DFT results

## diffusion of the pair of substitutional P and a vacancy on Si sites along the Σ5 (310)[001] symmetric tilt grain boundary in fluorite NiSi2
RPBE results
remark: not checked against measurements
energy of the defect at the boundary minus that of the same defect in bulk NiSi2: -0.70 eV